- LaCoRhPt3 in #74: GGA-PBEsol (remark: not the ground state) density of states within about 0.4 eV of the Fermi energy 1.040 states/eV per atom, spin polarization P close to the Fermi level -23.99 %, isotropic shear modulus μ (Hill approximation) 76.06 GPa, Young's modulus (Voigt–Reuss–Hill average) 200.3 GPa, Poisson's ratio (Voigt–Reuss–Hill average) 0.317, speed of sound (longitudinal, polycrystalline) 4.453 km s⁻¹
- Co5GaC2 in #71, +0.5% biaxial strain in the (001) plane: HSE density of states within about 0.4 eV of the Fermi energy 0.246 states/eV per atom, spin polarization P close to the Fermi level -4.60 %, maximum local spin moment 1.988 Bohr magnetons